{"formula": "Y3PtAg2In3", "sg": "P-62m", "xc": "DFT-r2SCAN", "permittivity at 633 nm (ε1)": -1.6, "permittivity at 633 nm (ε2)": 19}
{"formula": "CaY2InN", "sg": "P4/mmm", "xc": "DFT-r2SCAN", "elastic constant (C11) [GPa]": 169, "elastic constant (C12) [GPa]": 49.5, "elastic constant (C13) [GPa]": 35.0, "elastic constant (C33) [GPa]": 148, "elastic constant (C44) [GPa]": 65.6, "elastic constant (C66) [GPa]": 77.1}
{"formula": "Y3Ir8Cu", "sg": "R3m", "xc": "DFT-r2SCAN", "colour CIELAB (L*)": 87, "colour CIELAB (a*)": 0.00, "colour CIELAB (b*)": 3, "colour CIELAB (C*)": 3}
{"formula": "CoRh3", "sg": "Imm2", "xc": "DFT-r2SCAN", "colour CIELAB (L*)": 88, "colour CIELAB (a*)": 0.00, "colour CIELAB (b*)": 1, "colour CIELAB (C*)": 1}
{"formula": "MoMn", "sg": "R-3m", "xc": "DFT-r2SCAN", "energy of formation [eV/atom]": 0.11}
{"formula": "Mn3Fe5", "sg": "Cmmm", "xc": "DFT-r2SCAN", "magnetisation [T]": 1.87, "spin polarisation at Fermi level [%]": -55}
{"formula": "K3Mn2Cl9", "sg": "C2/c", "xc": "r2SCAN+U+rVV10", "electrons per atom (filled shells, K 3p)": 6.0, "band centre from the valence band top (filled shells, K 3p) [eV]": -11.94, "electrons per atom (filled shells, Mn 3d)": 5.1, "band centre from the valence band top (filled shells, Mn 3d) [eV]": -3.64, "electrons per atom (filled shells, Cl 3p)": 5.6, "band centre from the valence band top (filled shells, Cl 3p) [eV]": -1.99}
{"formula": "LiBiMo2O8", "sg": "I-4", "xc": "DFT-r2SCAN", "mean Bader basin volume (Li) [Å³]": 4.0, "mean Bader basin volume (Bi) [Å³]": 16.0, "mean Bader basin volume (Mo) [Å³]": 9.7, "mean Bader basin volume (O) [Å³]": 14.2}
{"formula": "Ca2MgPt3", "sg": "R-3m", "xc": "DFT-r2SCAN", "electrons per atom (filled shells, Pt 5d)": 9.3, "band centre from the Fermi level (filled shells, Pt 5d) [eV]": -3.20}
{"formula": "Y2Ni2Ge3", "sg": "Cmcm", "xc": "DFT-r2SCAN", "states at the Fermi level [per eV per atom]": 0.46}
{"formula": "MnTiV4O12", "sg": "C2", "xc": "r2SCAN+U", "calculated least direct gap [eV]": 0.99}
{"formula": "RbBiIn2Br6", "sg": "R3", "xc": "r2SCAN+rVV10", "energy above hull [meV/atom]": 118, "cohesive energy [eV/atom]": 2.74, "density [g/cm³]": 4.51, "formation energy with spin-orbit coupling [eV/atom]": -0.942}
{"formula": "NbO2F", "sg": "Amm2", "xc": "r2SCAN shifted to the HSE06 gap", "refractive index at 589 nm (along a)": 2.12, "refractive index at 589 nm (along b)": 2.38, "refractive index at 589 nm (along c)": 1.96}
{"formula": "Ca2Rh5GaSi2", "sg": "P4/mbm", "xc": "DFT-r2SCAN", "mean Bader charge (Ca) [e]": 1.34, "mean Bader charge (Rh) [e]": -0.91, "mean Bader charge (Ga) [e]": 0.36, "mean Bader charge (Si) [e]": 0.76}
{"formula": "Y2Mg17Ru4", "sg": "I-42m", "xc": "DFT-r2SCAN", "states at the Fermi level per eV per atom of its element (Y 4d)": 0.67, "states at the Fermi level per eV per atom of its element (Ru 4d)": 0.80}
{"formula": "γ-CuTi-type TiAg", "xc": "DFT-r2SCAN", "reflectance (450 nm) [%]": 65, "reflectance (550 nm) [%]": 63, "reflectance (633 nm) [%]": 64, "reflectance (650 nm) [%]": 64}